Relaxed structures from a DFT study of O on C's site at the C core of the Lomer edge dislocation in SiC (F-43m)

They can include metastable forms and reference structures, such as a clean host or a free molecule. Learned potentials proposed many of the starting structures, and made any amorphous part.

The defect in the dipole's cell (C279OSi280, charge +1, net moment 1 μB), relaxed in r2SCAN:
560
Lattice="15.3561 -15.482 -1.5404 15.3562 15.482 1.5401 0 0 12.3218" pbc="T T T"
Si 15.343 -13.816 0.002
C 16.985 -12.722 0.001
C 13.94 -12.649 0.001
Si 15.754 -9.396 0.001
Si 18.833 -9.44 0
Si 12.744 -9.319 0.001
Si 9.73 -9.211 -0.001
C 14.28 -8.268 0
C 17.316 -8.304 0
C 20.434 -8.348 0
C 8.188 -8.204 -0.001
C 11.271 -8.215 0
Si 6.651 -5.166 0
Si 9.726 -5.166 0
Si 12.731 -5.076 0
Si 15.725 -4.993 0
Si 18.809 -4.953 0
Si 21.957 -4.876 0
Si 25.124 -4.87 0
C 8.188 -4.181 0
C 5.182 -4.063 0
C 11.195 -4.063 0
C 14.159 -3.91 0
C 17.205 -3.863 0
C 20.326 -3.794 0
C 26.756 -3.778 0
C 23.541 -3.679 0
Si 7.042 -1.043 0
Si 9.337 -1.043 0
Si 4.194 -0.679 0
Si 12.186 -0.679 0
Si 1.162 -0.584 0
Si 15.22 -0.584 0
Si 18.285 -0.524 0
Si 28.821 -0.52 0
Si 21.4 -0.424 0
Si 25.752 -0.347 0
C 15.082 -14.904 1.54
Si 14.09 -11.562 1.543
Si 17.135 -11.629 1.542
C 18.767 -10.558 1.541
C 15.673 -10.489 1.541
C 12.686 -10.378 1.54
Si 8.188 -7.189 1.54
Si 11.272 -7.192 1.541
Si 14.287 -7.199 1.541
Si 17.324 -7.194 1.541
Si 20.433 -7.2 1.541
Si 23.544 -7.2 1.54
C 6.643 -6.183 1.54
C 9.734 -6.183 1.54
C 12.776 -6.125 1.541
C 15.785 -6.085 1.541
C 18.863 -6.075 1.541
C 21.987 -6.027 1.54
Si 8.189 -3.178 1.541
Si 5.256 -3.021 1.541
Si 11.122 -3.021 1.541
Si 14.032 -2.825 1.541
Si 17.079 -2.764 1.542
Si 20.228 -2.68 1.546
Si 26.859 -2.654 1.534
Si 23.522 -2.522 1.528
C 6.774 -2.051 1.541
C 9.604 -2.051 1.541
C 3.939 -1.76 1.54
C 12.44 -1.76 1.54
C 15.452 -1.672 1.54
C 18.537 -1.615 1.54
C 28.558 -1.607 1.539
C 21.735 -1.49 1.542
C 25.347 -1.417 1.515
Si 6.245 1.437 1.541
Si 10.135 1.436 1.541
Si 3.065 1.6 1.541
Si 13.315 1.6 1.541
Si 16.396 1.666 1.541
Si 19.404 1.767 1.544
Si 27.697 1.762 1.548
C 8.188 2.412 1.541
C 4.79 2.658 1.541
C 11.588 2.659 1.54
C 14.749 2.761 1.541
C 17.793 2.837 1.542
C 26.412 3.041 1.539
C 23.547 3.271 1.502
Si 6.624 5.951 1.54
Si 9.752 5.952 1.54
Si 12.899 6.045 1.541
Si 15.978 6.088 1.541
Si 18.987 6.163 1.542
Si 22.001 6.269 1.539
C 8.188 7.12 1.54
C 11.297 7.138 1.54
C 14.414 7.183 1.541
C 17.451 7.218 1.541
C 20.461 7.267 1.54
Si 19.002 10.406 1.541
Si 12.919 10.538 1.54
Si 16.007 10.491 1.54
C 14.526 11.624 1.54
C 17.574 11.573 1.54
Si 22.204 2.079 1.553
Si 24.872 2.107 1.571
C 20.67 3.064 1.556
C 24.358 1.054 3.042
Si 15.328 -13.819 3.082
C 13.926 -12.653 3.081
C 16.978 -12.724 3.081
Si 15.753 -9.397 3.082
Si 18.832 -9.44 3.081
Si 12.742 -9.322 3.082
Si 9.728 -9.219 3.078
C 14.278 -8.269 3.081
C 17.315 -8.304 3.081
C 20.434 -8.347 3.081
C 8.189 -8.207 3.079
C 11.268 -8.219 3.079
Si 6.652 -5.167 3.081
Si 9.726 -5.167 3.081
Si 12.731 -5.077 3.081
Si 15.726 -4.992 3.082
Si 18.811 -4.952 3.083
Si 21.961 -4.872 3.078
Si 25.122 -4.866 3.076
C 8.189 -4.182 3.081
C 5.182 -4.064 3.081
C 11.195 -4.064 3.081
C 14.159 -3.911 3.081
C 17.207 -3.863 3.082
C 20.328 -3.793 3.084
C 26.751 -3.772 3.075
C 23.545 -3.671 3.073
Si 7.041 -1.042 3.081
Si 9.338 -1.041 3.081
Si 4.187 -0.678 3.081
Si 12.193 -0.678 3.081
Si 1.141 -0.583 3.081
Si 15.24 -0.583 3.08
Si 18.341 -0.516 3.079
Si 28.756 -0.514 3.082
Si 21.531 -0.367 3.077
Si 25.567 -0.358 3.084
C 5.904 0.378 3.081
C 10.475 0.378 3.08
C 2.809 0.516 3.081
C 13.57 0.516 3.08
C 16.655 0.577 3.08
C 19.751 0.673 3.077
C 27.345 0.677 3.08
C 22.724 1.059 3.071
Si 8.189 3.582 3.081
Si 4.915 3.764 3.081
Si 11.463 3.765 3.081
Si 14.599 3.854 3.081
Si 17.645 3.923 3.083
Si 20.591 4.104 3.087
Si 26.493 4.1 3.086
Si 23.546 4.265 3.069
C 6.6 4.789 3.081
C 9.777 4.79 3.081
C 12.965 4.927 3.081
C 16.058 4.997 3.082
C 19.043 5.112 3.086
C 22.019 5.249 3.071
C 25.074 5.25 3.071
Si 11.297 8.286 3.08
Si 14.407 8.293 3.081
Si 17.445 8.285 3.082
Si 20.461 8.29 3.081
C 12.865 9.415 3.081
C 15.946 9.401 3.081
C 18.957 9.359 3.081
C 9.743 9.46 3.08
Si 14.657 12.72 3.083
Si 17.703 12.657 3.081
C 16.283 13.812 3.081
C 15.077 -14.905 4.621
Si 14.083 -11.564 4.621
Si 17.132 -11.63 4.621
C 18.765 -10.558 4.621
C 15.67 -10.491 4.621
C 12.681 -10.381 4.621
Si 8.189 -7.193 4.621
Si 11.27 -7.196 4.621
Si 14.287 -7.199 4.621
Si 17.324 -7.193 4.621
Si 20.435 -7.199 4.62
Si 23.544 -7.198 4.62
C 6.644 -6.185 4.621
C 9.734 -6.185 4.621
C 12.775 -6.127 4.621
C 15.785 -6.085 4.621
C 18.864 -6.075 4.622
C 21.989 -6.025 4.62
Si 8.189 -3.177 4.621
Si 5.255 -3.02 4.621
Si 11.123 -3.02 4.621
Si 14.036 -2.824 4.621
Si 17.088 -2.76 4.621
Si 20.245 -2.666 4.621
Si 26.842 -2.659 4.621
Si 23.538 -2.527 4.619
C 6.774 -2.051 4.621
C 9.604 -2.051 4.621
C 3.935 -1.76 4.621
C 12.443 -1.76 4.621
C 15.459 -1.671 4.621
C 18.552 -1.611 4.62
C 28.539 -1.607 4.62
C 21.763 -1.477 4.619
C 25.325 -1.47 4.617
Si 6.242 1.436 4.621
Si 10.138 1.436 4.621
Si 3.058 1.599 4.621
Si 13.322 1.599 4.621
Si 16.409 1.663 4.621
Si 19.43 1.757 4.621
Si 27.665 1.759 4.624
Si 22.251 2.077 4.62
Si 24.838 2.083 4.617
C 8.188 2.412 4.621
C 4.787 2.657 4.621
C 11.591 2.658 4.621
C 14.757 2.759 4.621
C 17.809 2.83 4.62
C 20.699 3.042 4.621
C 26.392 3.041 4.619
C 23.545 3.309 4.614
Si 6.625 5.951 4.621
Si 9.753 5.952 4.621
Si 12.9 6.045 4.621
Si 15.979 6.088 4.622
Si 18.989 6.163 4.623
Si 22.006 6.262 4.618
C 8.188 7.12 4.621
C 11.298 7.138 4.621
C 14.415 7.183 4.621
C 17.452 7.218 4.623
C 20.465 7.263 4.619
Si 19.002 10.405 4.622
Si 12.916 10.541 4.619
Si 16.006 10.492 4.622
C 14.525 11.624 4.622
C 17.574 11.573 4.622
Si 15.328 -13.819 6.16
C 13.926 -12.653 6.161
C 16.978 -12.724 6.161
Si 15.753 -9.397 6.16
Si 18.833 -9.439 6.16
Si 12.742 -9.322 6.16
Si 9.728 -9.219 6.164
C 14.278 -8.269 6.161
C 17.316 -8.305 6.161
C 20.435 -8.347 6.161
C 8.189 -8.207 6.163
C 11.268 -8.22 6.163
Si 6.652 -5.167 6.161
Si 9.726 -5.167 6.161
Si 12.732 -5.076 6.16
Si 15.728 -4.991 6.161
Si 18.816 -4.948 6.161
Si 21.963 -4.872 6.161
Si 25.122 -4.869 6.161
C 8.189 -4.181 6.161
C 5.182 -4.063 6.161
C 11.196 -4.063 6.161
C 14.161 -3.91 6.161
C 17.211 -3.861 6.161
C 20.335 -3.787 6.161
C 26.752 -3.78 6.161
C 23.544 -3.679 6.161
Si 7.04 -1.041 6.161
Si 9.338 -1.041 6.161
Si 4.185 -0.678 6.161
Si 12.195 -0.678 6.161
Si 1.137 -0.583 6.161
Si 15.243 -0.583 6.161
Si 18.346 -0.516 6.161
Si 28.746 -0.513 6.161
Si 21.54 -0.366 6.161
Si 25.549 -0.363 6.161
C 5.902 0.377 6.161
C 10.476 0.377 6.161
C 2.807 0.515 6.161
C 13.572 0.515 6.161
C 16.659 0.576 6.161
C 19.755 0.672 6.161
C 27.336 0.674 6.161
C 22.724 1.063 6.161
C 24.36 1.06 6.161
Si 8.189 3.582 6.161
Si 4.914 3.764 6.161
Si 11.465 3.765 6.161
Si 14.603 3.853 6.161
Si 17.652 3.918 6.161
Si 20.605 4.094 6.161
Si 26.484 4.096 6.161
Si 23.544 4.277 6.161
C 6.6 4.789 6.161
C 9.778 4.79 6.161
C 12.967 4.926 6.161
C 16.063 4.994 6.161
C 19.052 5.104 6.161
C 22.016 5.256 6.161
C 25.074 5.256 6.161
Si 11.296 8.288 6.16
Si 14.405 8.295 6.16
Si 17.444 8.286 6.161
Si 20.464 8.286 6.161
C 12.864 9.418 6.16
C 15.945 9.402 6.162
C 18.959 9.357 6.161
C 9.743 9.462 6.159
Si 14.646 12.725 6.162
Si 17.699 12.659 6.161
C 16.276 13.812 6.161
C 15.082 -14.904 7.702
Si 14.09 -11.562 7.698
Si 17.135 -11.629 7.7
C 18.767 -10.558 7.701
C 15.673 -10.489 7.7
C 12.686 -10.378 7.701
Si 8.188 -7.189 7.701
Si 11.272 -7.192 7.701
Si 14.287 -7.199 7.7
Si 17.325 -7.193 7.7
Si 20.435 -7.199 7.701
Si 23.544 -7.198 7.702
C 6.643 -6.183 7.701
C 9.734 -6.183 7.701
C 12.776 -6.125 7.701
C 15.786 -6.085 7.7
C 18.864 -6.075 7.7
C 21.989 -6.025 7.702
Si 8.189 -3.177 7.701
Si 5.255 -3.02 7.701
Si 11.123 -3.02 7.701
Si 14.036 -2.824 7.701
Si 17.088 -2.76 7.701
Si 20.246 -2.666 7.7
Si 26.842 -2.659 7.701
Si 23.538 -2.527 7.703
C 6.774 -2.051 7.701
C 9.604 -2.051 7.701
C 3.935 -1.76 7.701
C 12.443 -1.76 7.701
C 15.459 -1.671 7.701
C 18.552 -1.611 7.702
C 28.539 -1.608 7.701
C 21.763 -1.477 7.703
C 25.325 -1.47 7.705
Si 6.242 1.436 7.701
Si 10.138 1.436 7.701
Si 3.058 1.599 7.701
Si 13.322 1.599 7.701
Si 16.409 1.663 7.701
Si 19.43 1.757 7.701
Si 27.665 1.759 7.698
Si 22.251 2.077 7.702
Si 24.838 2.083 7.705
C 8.189 2.412 7.701
C 4.787 2.657 7.701
C 11.591 2.658 7.701
C 14.757 2.759 7.701
C 17.809 2.83 7.702
C 20.699 3.042 7.701
C 26.392 3.041 7.703
C 23.545 3.309 7.707
Si 6.625 5.952 7.701
Si 9.753 5.953 7.701
Si 12.9 6.045 7.701
Si 15.979 6.089 7.7
Si 18.988 6.163 7.698
Si 22.006 6.262 7.704
C 8.189 7.122 7.701
C 11.297 7.14 7.701
C 14.414 7.184 7.701
C 17.452 7.218 7.699
C 20.465 7.263 7.703
Si 19.001 10.406 7.701
Si 12.915 10.54 7.701
Si 16.004 10.494 7.701
C 14.522 11.625 7.701
C 17.572 11.573 7.701
Si 15.343 -13.817 9.239
C 16.985 -12.722 9.241
C 13.94 -12.649 9.24
Si 15.754 -9.396 9.24
Si 18.833 -9.44 9.241
Si 12.744 -9.319 9.24
Si 9.73 -9.211 9.242
C 14.28 -8.268 9.241
C 17.316 -8.304 9.241
C 20.434 -8.347 9.241
C 8.188 -8.204 9.242
C 11.271 -8.216 9.242
Si 6.651 -5.166 9.241
Si 9.726 -5.166 9.241
Si 12.732 -5.076 9.241
Si 15.726 -4.992 9.24
Si 18.812 -4.952 9.239
Si 21.961 -4.872 9.243
Si 25.122 -4.866 9.245
C 8.188 -4.181 9.241
C 5.182 -4.063 9.241
C 11.195 -4.063 9.241
C 14.16 -3.91 9.241
C 17.207 -3.863 9.24
C 20.328 -3.793 9.238
C 26.751 -3.772 9.247
C 23.545 -3.671 9.249
Si 7.041 -1.042 9.241
Si 9.338 -1.042 9.241
Si 4.187 -0.678 9.241
Si 12.193 -0.678 9.241
Si 1.141 -0.583 9.241
Si 15.24 -0.584 9.241
Si 18.341 -0.516 9.242
Si 28.756 -0.514 9.239
Si 21.531 -0.367 9.244
Si 25.567 -0.358 9.237
C 5.904 0.378 9.242
C 10.475 0.377 9.242
C 2.809 0.516 9.242
C 13.57 0.516 9.242
C 16.655 0.577 9.242
C 19.751 0.673 9.244
C 27.345 0.677 9.241
Si 8.189 3.582 9.241
Si 4.915 3.764 9.241
Si 11.463 3.765 9.241
Si 14.599 3.854 9.24
Si 17.644 3.923 9.239
Si 20.591 4.104 9.234
Si 26.493 4.1 9.236
C 6.6 4.79 9.241
C 9.777 4.79 9.241
C 12.965 4.927 9.241
C 16.058 4.997 9.24
C 19.043 5.112 9.236
Si 11.296 8.287 9.242
Si 14.405 8.294 9.242
Si 17.444 8.285 9.24
Si 20.461 8.29 9.241
C 12.864 9.417 9.243
C 15.945 9.401 9.241
C 18.956 9.359 9.241
C 9.743 9.462 9.243
Si 14.646 12.725 9.241
Si 17.698 12.658 9.241
C 16.276 13.812 9.241
C 22.725 1.059 9.251
C 24.358 1.054 9.28
Si 23.546 4.265 9.252
C 22.019 5.249 9.251
C 25.074 5.25 9.25
C 15.112 -14.902 10.782
Si 14.092 -11.56 10.782
Si 17.137 -11.629 10.782
C 18.768 -10.557 10.781
C 15.674 -10.489 10.782
C 12.688 -10.377 10.782
Si 8.188 -7.187 10.782
Si 11.273 -7.191 10.781
Si 14.287 -7.198 10.781
Si 17.324 -7.194 10.781
Si 20.433 -7.2 10.781
Si 23.544 -7.2 10.782
C 6.642 -6.183 10.782
C 9.734 -6.183 10.781
C 12.776 -6.124 10.781
C 15.785 -6.085 10.781
C 18.863 -6.075 10.781
C 21.987 -6.027 10.782
Si 8.189 -3.178 10.781
Si 5.256 -3.021 10.781
Si 11.122 -3.02 10.781
Si 14.032 -2.825 10.781
Si 17.079 -2.764 10.78
Si 20.228 -2.68 10.776
Si 26.859 -2.654 10.788
Si 23.522 -2.522 10.794
C 6.774 -2.051 10.781
C 9.604 -2.051 10.781
C 3.938 -1.76 10.782
C 12.44 -1.76 10.782
C 15.452 -1.672 10.782
C 18.537 -1.615 10.781
C 28.558 -1.607 10.782
C 21.735 -1.49 10.78
C 25.347 -1.417 10.806
Si 6.245 1.437 10.781
Si 10.135 1.436 10.781
Si 3.065 1.6 10.781
Si 13.315 1.6 10.781
Si 16.396 1.666 10.781
Si 19.404 1.767 10.778
Si 27.697 1.762 10.773
Si 22.204 2.079 10.769
Si 24.872 2.108 10.75
C 8.188 2.412 10.781
C 4.79 2.658 10.781
C 11.588 2.659 10.781
C 14.749 2.761 10.781
C 17.793 2.837 10.779
C 26.412 3.041 10.783
C 20.67 3.064 10.766
C 23.547 3.271 10.82
Si 6.625 5.951 10.782
Si 9.752 5.952 10.782
Si 12.899 6.045 10.781
Si 15.977 6.088 10.781
Si 18.987 6.163 10.78
Si 22.001 6.269 10.783
C 8.188 7.121 10.782
C 11.297 7.138 10.782
C 14.414 7.183 10.781
C 17.451 7.218 10.781
C 20.461 7.267 10.781
Si 19.001 10.406 10.781
Si 12.916 10.541 10.784
Si 16.006 10.492 10.781
C 14.524 11.623 10.781
C 17.573 11.573 10.781
C 5.908 0.378 12.322
C 10.471 0.378 12.322
C 2.82 0.517 12.322
C 13.559 0.517 12.322
C 16.624 0.579 12.322
C 19.652 0.681 12.322
C 27.435 0.67 12.322
C 22.273 1.121 12.322
O 24.849 1.167 12.322
Si 8.189 3.582 12.322
Si 4.916 3.764 12.322
Si 11.462 3.765 12.322
Si 14.597 3.854 12.322
Si 17.642 3.923 12.322
Si 20.593 4.1 12.322
Si 26.493 4.107 12.322
Si 23.54 4.288 12.322
C 6.6 4.789 12.322
C 9.777 4.79 12.322
C 12.964 4.927 12.322
C 16.057 4.997 12.322
C 19.044 5.109 12.322
C 22.011 5.258 12.322
C 25.075 5.258 12.322
Si 11.296 8.286 12.322
Si 14.406 8.293 12.322
Si 17.444 8.285 12.322
Si 20.46 8.29 12.322
C 12.865 9.415 12.322
C 15.946 9.401 12.322
C 18.956 9.359 12.322
C 9.743 9.46 12.323
Si 14.657 12.72 12.32
Si 17.703 12.657 12.321
C 16.283 13.812 12.322
